Computed values

V_O near the a-HfO2/a-InGaZnO4 interface, 0.7 Å into the amorphous InGaZnO4 from interface 1, at a site bonded to 1 Hf + 1 In + 1 Zn by HSE06 (remark: one site in one model; shallow levels aren't counted; a nearby site is lower; a lower state of another sort isn't counted; a lower structure may be missing) => preferred charge state for a Fermi level at the valence band top of amorphous InGaZnO4 2 e, charge state of lowest formation energy at the conduction band minimum of amorphous InGaZnO4 0.00 e
gas-phase reaction SiEt(OMe)3 → Si(OMe)3 + Et by PBE0-D3(BJ) => BDE_298 371.1 kJ mol⁻¹, entropy of reaction, ΔS_rxn (T = 298 K, P = 1 bar) 192 J/(mol K)
low-density amorphous structure of InGaZnO4 at 5.24 grams per cubic centimetre, In atom (bonded to 5 O; 3.59 Å from the defect) at an O vacancy holding two H (charge 0; as two H on metals; the missing O was bonded to 2 In and 2 Zn; nearest metals Zn at 2.1 Å, In at 2.2 Å, Zn at 2.6 Å, In at 3.2 Å and Ga at 3.4 Å) by r2SCAN (remark: such values missed their lab check, which had only other elements; a learned potential made the glass; includes a lasting rearrangement of the glass) => quadrupole coupling constant C_Q of ¹¹⁵In -200 MHz, asymmetry parameter η of the electric field gradient tensor 0.77
the reaction CCHCHCHCCHC* → CCHCCHCHCC* + H* on Ru(10-11) by RPBE//rev-vdW-DF2 => forward activation barrier from the adsorbed reactant 0.98 eV